r²SCAN+rVV10 gives Ir(001) on Hf-ended SrHfO3(010) (orthorhombic perovskite structure) (remark: this method failed a lab check: a work of adhesion's change between two substrates) an interface separation energy of 1.83 J/m², a metal–substrate work of adhesion W$_{a}$ (not exceeding 2σ_metal) of 1.83 J/m² and a Young's contact angle of 119 deg.
r²SCAN+rVV10 predicts that a hexagonal YCu$_{5}$(10$\bar{1}$0)/bcc Cr(100) junction has a work of separation per unit area of 2.79 J/m², a shortest interatomic distance across the interface of 2.40 Å and a work function difference (YCu$_{5}$ minus Cr) of 0.54 eV.